Calculated properties

reaction W(CH3C(CH2)(CH3)N)* → W* + CH3C(CH2)(CH3)N* on Si-terminated tetragonal WSi2(112) by RPBE//rev-vdW-DF2 (remark: the saddle has no imaginary mode on a rigid slab; the barrier may be too low, as DFT didn't follow the whole path; a much lower path may exist; an earlier saddle may be higher) => Ea from the adsorbed reactant 2.07 eV
aqueous reaction H3PO4 + Sn(OH)3(OSi(OH)3) → Si(OH)3(OP(O)(OH)2) + Sn(OH)4, purely implicit solvation in pure water, undissociated molecules at 1 M by r2SCAN-D4/SMD//B3LYP-D4 (remark: checked against only a few measurements) => change in Gibbs energy on reaction at 25 °C 1.3 kJ mol⁻¹